{"compound": "ferroelectric orthorhombic zirconia", "system": "under biaxial strain of +1% in the (001) plane, other dimensions fixed", "method": "LDA", "hole mass (harmonic mean over directions) [m_e]": 1.905}
{"compound": "sinoite (disilicon dinitride oxide)", "system": "under biaxial strain of +1.2% in the (010) plane", "method": "GGA-PBEsol", "hole mass (harmonic mean over directions) [m_e]": 2.070, "energy relative to the unstrained cell [meV/atom]": 3.407, "mean in-plane stress, positive in tension [GPa]": 4.009}
{"compound": "cadmium bromide", "system": "2D sheet", "method": "LDA", "remark": "doubtful", "hole mass (harmonic mean over directions) [m_e]": 0.868}
{"compound": "NbTaO₅", "space_group": "P2/m", "system": "under biaxial strain of -1% in the (100) plane", "method": "r²SCAN", "hole mass (harmonic mean over directions) [m_e]": 1.689, "energy relative to the unstrained cell [meV/atom]": 2.857, "mean in-plane stress, positive in tension [GPa]": -3.387}
{"compound": "Al₂BiYO₆", "space_group": "R32", "method": "GGA-PBE", "hole mass (harmonic mean over directions) [m_e]": 1.292}
{"compound": "ordered Mg₀.₇₅Zn₀.₂₅S", "space_group": "C2/m", "system": "under biaxial strain of -1.2% in the (010) plane", "method": "r²SCAN", "remark": "doubtful", "hole mass (harmonic mean over directions) [m_e]": 0.695}
{"compound": "Nb₂SrBa₃O₉", "space_group": "P6₃/mmc", "system": "uniaxially strained by +1.5% along [11̄00], zero transverse strain", "method": "GGA-PBEsol", "hole mass (harmonic mean over directions) [m_e]": 2.323, "energy relative to the unstrained cell [meV/atom]": 1.531, "uniaxial stress, positive in tension [GPa]": 2.261}
{"compound": "Bi₂Zn₃S₂Cl₈", "space_group": "C2/m", "method": "PBE+D3", "hole mass (harmonic mean over directions) [m_e]": 1.586, "shear modulus (Hill average) [GPa]": 13.84, "Young's modulus (Hill average) [GPa]": 36.39, "Poisson's ratio (Hill average)": 0.315}